First-principles data

GeSc2TeS3 (Imm2) by PBE (remark: doubtful: it includes the strain energy of another functional's geometry) => ΔE_mix vs. I-4m2 GeSc₂Te₄ and I-4m2 GeSc₂S₄ 94.44 meV per atom